DFT results

Within r2SCAN+U shifted to the HSE06 gap, double perovskite Ca₂FeOsO₆ is found to have a calculated absorption onset relative to the band gap of 0.34 eV, a direct absorption onset at α = 10 μm⁻¹ of 2.73 eV, an absorption coefficient at 589 nm from direct transitions of 0.00 per μm and a theoretical maximum power conversion efficiency of a 0.5 μm thick solar cell from direct absorption of 9.8 %.